Simulation summary

| Formula | Case | Method | Remark | Result |
|---|---|---|---|---|
| 1L α-In₂Se₃ | biaxial strain ε = +4%, relaxation started from a polar configuration, tetrahedrally coordinated metal below and octahedrally coordinated metal above | DFT-r2SCAN | not checked against measurements | E_VBM − E_vac (top side) -6.850 eV; conduction band minimum relative to the top vacuum level -5.887 eV |
| amorphous In-Zn oxide (In:Zn = 2:1) | Zn atom (with a share of the trapped electrons; neighbours O at 1.98, 2.00 and 2.09 Å; nearest metal In at 2.58 Å; 1.82 Å from the defect) at an O vacancy (charge 0; the missing O was bonded to 3 In and 1 Zn; nearest metals In at 1.7 Å, Zn at 1.8 Å, In at 2.2 Å, In at 3.0 Å and In at 3.3 Å) | DFT-r2SCAN | not checked against measurements; a learned potential made the glass; it may ionize in a larger cell; with the core hole its sign may differ | Zn 1s binding energy shift in the initial-state approximation, relative to the Zn mean in the pristine film 0.92 eV; initial-state chemical shift of the Zn 1s XPS binding energy from the same atom's defect-free value 0.75 eV |
| fragmentation of adsorbed SiBr₂CH₃ into CH₃ and SiBr₂ adspecies on Si-terminated TiSi₂(111), Strukturbericht C54 | - | harmonic transition-state theory on RPBE//rev-vdW-DF2 | - | 200 °C forward rate constant, log10(k/s⁻¹) 3.7; 300 °C forward rate constant, log10(k/s⁻¹) 5.3; 400 °C forward rate constant, log10(k/s⁻¹) 6.4; log10 of the reverse reaction rate per site in s⁻¹ at unit coverages and 300 °C 8.0 |
| RhO(MeCp) adsorbed on Rh(211) | - | rev-vdW-DF2 | - | Bader charge on the adsorbate (net) -0.58 e; ΔΦ (after minus before adsorption) at one adsorbate per 1.07 nm² -0.90 eV; upper end of the adsorbate's harmonic vibrational spectrum 3109 1/cm |
| amorphous InGaZnO_x (In/Ga/Zn molar ratio 4/2/3) | Ga atom (bonded to 4 O; 3.78 Å from the defect) (the higher in shift of 2 such) at an O vacancy (charge 0; the missing O was bonded to 2 In and 1 Ga; nearest metals Ga at 1.4 Å, In at 1.8 Å, In at 2.3 Å, Zn at 2.7 Å and Zn at 3.4 Å) | DFT-r2SCAN | not checked against measurements; a learned potential made the glass; with the core hole its sign may differ | Ga 1s binding energy shift in the initial-state approximation, relative to the Ga mean in the pristine film 0.21 eV; initial-state chemical shift of the Ga 1s XPS binding energy from the same atom's defect-free value -0.01 eV |
| a-InZnO (In:Zn = 1:3) | Zn atom (bonded to 4 O at 1.97 to 2.00 Å) (the lower in coupling of 2 such), quenched sample no. 1, free of defects | r2SCAN with semicore states | such values missed their lab check; a learned potential made the glass; the sign means little, as η is near 1 | ⁶⁷Zn quadrupolar coupling constant C_Q -16.1 MHz |
| amorphous In-Ga-Zn oxide (In:Ga:Zn = 3:1:1) | O atom (of those within 4 Å) whose 1s level changes most at an O vacancy (charge 0) | LAK ΔSCF on r2SCAN geometries | not checked against measurements; a learned potential made the glass; some sites may ionize in a larger cell; some sites include a lasting rearrangement of the glass | mean O 1s core-level binding-energy shift over 16 sites (relative to the O mean in the defect-free film) 0.15 eV; minimum ΔE_B(O 1s) over 16 sites, referenced to the mean for O in the defect-free film -0.58 eV; highest O 1s core-level shift among 16 sites, relative to the mean O 1s binding energy of the defect-free film 0.82 eV; 1σ width of the O 1s core-level shift (CLS) distribution for 16 sites 0.42 eV; O 1s BE shift vs. the defect-free film's O mean (average of the 3 sites with 3 In as bonded neighbors) -0.43 eV; O 1s XPS binding energy shift from the oxygen average of the defect-free film, mean of the 3 sites coordinated to 3 In and 1 Ga 0.55 eV |
| yttrium interstitial in amorphous Si₄O₅N₂ | q = +1, midgap Fermi level, mean over the most stable site in each supercell | HSE06 on r2SCAN geometries | not checked against measurements; a learned potential made the glass | dissolution energy with respect to a free Y atom -6.05 eV |
| vacancy-compensated Mg-doped Pca2₁ ZrO₂, Mg on 3.12% of cation sites and vacancies on 1.56% of O sites | uniform cation-plane-crossing switching path through Pbcm (oxygen crosses), (001) film, ε_biax = +1%, one quasirandom Zr₃₁MgO₆₃ cell | r2SCAN+rVV10 | - | V/N_cation at the transition state 33.48 Å3; theoretical bandgap energy (at the transition state) 3.68 eV |
| cubic diamond (carbon) | substitutional N impurity, charge 0, spin 1/2, about C3v symmetry, nucleus: C with 3 C at 1.48 Å, with the most spin | DFT-HSE06 | - | ¹³C hyperfine A-tensor eigenvalue closest to zero 128 MHz; A(¹³C) principal value (second largest in magnitude) 128 MHz; largest-magnitude principal value of the ¹³C hyperfine tensor 334 MHz; core spin-polarisation contribution to the ¹³C Fermi contact term -82.0 MHz |
| β-silicon nitride | Ti replacing Si, M_tot = 1 μ_B at q = -1, M_tot = 2 μ_B at q = -2 | DFT-r2SCAN | - | total mass-weighted distortion ΔQ (-1/-2) 1.64 amu^½ Å; maximum atomic displacement between charge states -1 and -2 0.18 Å |
| dissociative electron attachment to gas-phase Mo(CO)₆ producing Mo(CO)₅⁻ and CO | - | PBE0-D3(BJ)//ωB97X-D3(BJ) | not checked against measurements | thermodynamic threshold (T = 0 K) -0.27 eV |
| amorphous InGaZnO_x (In/Ga/Zn molar ratio 2/1/1) | In atom (bonded to 6 O; 3.44 Å from the defect) at an O vacancy holding one H (charge -1; as H on metal; the missing O was bonded to 1 In, 1 Ga and 1 Zn; nearest metals In at 2.2 Å, In at 2.6 Å, Ga at 3.3 Å, Zn at 3.6 Å and Ga at 3.8 Å) | DFT-r2SCAN | not checked against measurements; a learned potential made the glass; it may ionize in a larger cell; metals trap two of the electrons, and in HSE06 such forms are almost never as stable as charge +1; includes a lasting rearrangement of the glass; without the cell's charged background, about 0.2 eV higher per unit of positive charge; with the core hole its sign may differ | In 1s binding energy shift in the initial-state approximation, relative to the In mean in the pristine film -0.16 eV; initial-state chemical shift of the In 1s XPS binding energy from the same atom's defect-free value 0.05 eV |
| one adsorbed Mn atom on the bare (10-10) surface of AlN | - | transition-state theory on HSE06//r2SCAN+rVV10 with r2SCAN+rVV10's prefactor | the same calculation in r2SCAN+rVV10 missed its lab check on barriers; the prefactor is assumed, and may be tenfold off | rate constant k_hop(25 °C) per path, second easiest direction 1.4e-08 s⁻¹; rate constant k_hop(100 °C) per path, second easiest direction 0.00016 s⁻¹; rate constant k_hop(250 °C) per path, second easiest direction 7.3 s⁻¹; rate constant k_hop(400 °C) per path, second easiest direction 2700 s⁻¹ |
| hydroxylated α-cristobalite SiO₂(101) (single silanols, 4.9 OH/nm²) | intact adsorbed iPrOH, at a coverage of 0.61/nm² | r2SCAN on r2SCAN+rVV10 geometries | - | adsorption-induced vacuum level shift ΔE_vac (relative to the surface without adsorbate) -0.44 eV |
| elementary step CH₃CHC(O)CHC* + * → CH₂CHC(O)CHC* + H* on Ru(0001) | - | rev-vdW-DF2 | - | length of the breaking C-H bond in the transition state 1.37 Å; imaginary frequency of the transition state (magnitude, rigid slab) 396 1/cm; net Bader charge of the adsorbate at the transition state -1.01 e; ΔZPE‡ (forward) -0.12 eV |